Computed values

1. NaGaBi in C2/m, monoclinic, [100]–[010] shear strain: +3.6%: TASK average DOS within approximately ±0.2 eV of the Fermi level 0.022 states/eV per atom